First-principles data

Q: What does r²SCAN give for Sb on Si's site with added H near the interface of nitrided SiO2 on the polar faces of 4H-SiC (interface 1 of nitrided SiO₂ on Si-face 4H-SiC (0001), 3.1 Å into the 4H-SiC) (remark: one site in one model; its depth differs with its charge; not checked against measurements)?
A: The reaction energy ΔE for passivation with H₂ molecules as the atom reservoir (ΔE < 0 if exothermic, E_F at midgap in 4H-SiC) is -0.24 eV.